Simulation summary

Cu2ZnGeTe4 (100) (I-4)/VFeSb (110) (F-43m) junction by r2SCAN+rVV10 with HSE06 band edges => valence offset (film less substrate) 0.62 eV, conduction offset (film less substrate) -0.43 eV
Ge4As2Te7 (0001) (R-3m)/MoTe2 (0001) (P63/mmc) junction by r2SCAN+rVV10 with HSE06 band edges => valence offset (film less substrate) 0.75 eV, conduction offset (film less substrate) -0.29 eV
CuCl (110) (F-43m)/AlP (110) (F-43m) junction by r2SCAN+rVV10 (remark: this method missed its lab check) => valence offset (film less substrate) 0.76 eV, conduction offset (film less substrate) -0.23 eV
MoSe2 (0001) (P63/mmc)/CdCN2 (01-12) (R-3m) junction by r2SCAN+rVV10 with HSE06 band edges => valence offset (film less substrate) 0.15 eV, conduction offset (film less substrate) -2.04 eV
CuInS2 (103) (I-42d)/CuAlS2 (103) (I-42d) junction by r2SCAN+rVV10 with HSE06 band edges (remark: not checked against measurements) => valence offset (film less substrate) 0.36 eV, conduction offset (film less substrate) -1.59 eV
ZnSe (100) (F-43m)/ZnAs2 (100) (P21/c) junction by r2SCAN+rVV10 with HSE06 band edges => valence offset (film less substrate) -0.50 eV, conduction offset (film less substrate) 0.96 eV
CuInS2 (110) (I-42d)/CuBr (110) (F-43m) junction by hybrid DFT (HSE06) (remark: not checked against measurements) => valence offset (film less substrate) -0.16 eV, conduction offset (film less substrate) -1.14 eV
P-3m1 BaMg2P2(0001) on Pm-3m PbTiO3(110) by r2SCAN+rVV10 with HSE06 band edges => valence offset (film less substrate) 1.35 eV, conduction offset (film less substrate) 0.40 eV
WSe2 (0001) (P63/mmc)/AgCoO2 (0001) (P63/mmc) junction by r2SCAN+rVV10 with HSE06 band edges => valence offset (film less substrate) 0.17 eV, conduction offset (film less substrate) -1.21 eV
As2Te3 (001) (C2/m)/SrBi2Ta2O9 (100) (Cmc21) junction by r2SCAN+rVV10 with HSE06 band edges => valence offset (film less substrate) 2.98 eV, conduction offset (film less substrate) -0.09 eV
Zn2PN3 (100) (Cmc21)/Ba2ZrO4 (110) (I4/mmm) junction by r2SCAN+rVV10 with HSE06 band edges => valence offset (film less substrate) 1.17 eV, conduction offset (film less substrate) 0.77 eV
LaOS (201) (Cmce)/NaI (100) (Fm-3m) junction by r2SCAN+rVV10 with HSE06 band edges => valence offset (film less substrate) 1.33 eV, conduction offset (film less substrate) -0.63 eV